First-principles data

cubic Y2O3 (Ia-3), Hf on Y's site, charge +1, on the Y site with 6 O at 2.25 to 2.33 Å, atom: Y with 6 O at 2.26 to 2.37 Å, 3.5 Å from the defect
functional: r²SCAN
Bader charge of Y (ground state): 2.21 e
change in the Bader charge of Y (from the perfect crystal): 0.00 e